Calculated properties

- Ce2CrN3 [Immm]: PBE V/N 14 Å^3/atom
- Ba5PdCd2 [Fmmm]: r2SCAN largest atomic magnetic moment 0.08 μ_B, volume magnetization μ_0M 0.01 T, abs((N_↑ − N_↓)/(N_↑ + N_↓)) at E_F 8 %, energy advantage of parallel spin alignment over the best alternative arrangement 49 meV per magnetic atom
- matlockite-type strontium fluorobromide: AFQMC on cohesion (against r2SCAN) cohesive energy correction ΔE_coh from AFQMC 0.00 eV per atom
- WOs8Pd [Amm2]: r2SCAN B_0 391 GPa
- HoPdBi [F-43m]: PBE formation enthalpy -0.9 eV per atom
- Na2WTcO6 [Fm-3m, No. 225]: r2SCAN+U formation enthalpy -2.1 eV per atom
- CrVO3(PO4) [P1, No. 1]: r2SCAN+U net magnetic moment μ 0.2 μB/atom
- HgO [Ama2]: rev-vdW-DF2 formation enthalpy -0.4 eV per atom [observed: HgO (Pnma): formation enthalpy -90.8 kJ/mol (298 K)]
- DyRh3IrPb [R3m, No. 160]: r2SCAN ρ 13.77 g/cm^3, formation energy with respect to competing phases 79 meV/atom, DOS at the Fermi level 0.94 per eV per atom
- TlBa2Ca2Cu3O9 (Tl-1223): r2SCAN calculated energy band gap 0.0 eV
- Ba3LuS4Cl [I4/mcm, No. 140]: r2SCAN net magnetic moment μ 0.0 μB/atom
- Cs2NaAlF6 [Fm-3m, No. 225]: PBE0 calculated energy band gap 9.8 eV
- Cs3Au3As2 [R-3m]: mBJ calculated E_g^dir − E_g (mBJ) 0.05 eV
- RbAu2Br7 [P-1, No. 2]: r2SCAN+rVV10 formation enthalpy -0.5 eV per atom
- TmTiSbO6 [P312, No. 149]: HSE06 (remark: 4f levels left out) calculated energy band gap 4.7 eV
- NiPt3S4 [P4_2/m, No. 84]: r2SCAN formation enthalpy -0.5 eV per atom
- CsY2CuSe4 [Cmcm, No. 63]: r2SCAN+rVV10 net magnetic moment μ 0.0 μB/atom
- Er2Be6O9 [C2, No. 5]: PBE ρ 5.47 g/cm^3, formation energy with respect to competing phases 189 meV/atom
- Li4CoNiN2 [P6/mmm]: r2SCAN V/N 11 Å^3/atom
- PdSeS [P-1, No. 2]: vdW-DF3-opt2 ρ 5.94 g/cm^3, formation energy with respect to competing phases 38 meV/atom
- strontium metavanadate [Cmc2_1, No. 36], NM calculation: r2SCAN+rVV10 B_0 94 GPa
- rock-salt potassium iodide: PBE ρ 2.98 g/cm^3, formation energy with respect to competing phases -994 meV/atom, cohesion energy 2.59 eV per atom [observed: density 3.13 g/cm³ (theoretical density), cohesive energy 125.1 kcal/mol, or 2.712 eV per atom]
- TiPO3F3 [P2_1/c, No. 14]: r2SCAN+rVV10 net magnetic moment μ 0.0 μB/atom
- CdIn4P4Se [R3m, No. 160]: HSEsol calculated direct band gap 1.23 eV, ρ 5.03 g/cm^3, formation energy with respect to competing phases 13 meV/atom
- HfMnSi2 [Pbam, No. 55]: r2SCAN formation enthalpy -0.6 eV per atom
- cobalt monoboride [Cmcm, No. 63]: r2SCAN formation enthalpy -0.3 eV per atom
- Ca3Si8P8Cl6 [C2, No. 5]: r2SCAN+rVV10 ρ 2.20 g/cm^3, cohesion energy 4.35 eV per atom
- barium zirconium borate [C2/c, No. 15]: r2SCAN net magnetic moment μ 0.0 μB/atom
- LiBO2 [I-42d]: PBEsol ρ 2.89 g/cm^3 [observed: LiBO2 (phase not stated): density 2.18 g/cm³ (298 K, monoclinic)]
- K2NiF4-type La2NiO4, kelvin: 600: PBEsol+DMFT on the frontier bands at 600 K, paramagnetic band gap in the paramagnetic state (frontier-band DMFT) 2.1 eV, long-time local moment m_z (frontier-band DMFT, PM phase) 2 μ_B, instantaneous on-site magnetic moment along a single axis from dynamical mean-field theory applied to the frontier bands 1.96 μ_B [observed: La2NiO4 (K2NiF4 type, I4/mmm): band gap 4.0 eV]
- Ba2CoTaO6 [Fm-3m], no spin: r2SCAN+U V/N 13 Å^3/atom
- MgTiWB6 [R3m, No. 160]: PBE formation enthalpy -0.6 eV per atom